First-principles data

## m-HfO$_2$, S replacing O (SO), 3-fold Hf-coordinated O site, mean distance 2.08 Å, total magnetic moment 0 μB for q = 0 and 1 μB for q = -1
HISS results
remark: this method missed its lab check
transition level above valence band (0/-1): 6.35 eV
transition level below conduction band (0/-1): 0.23 eV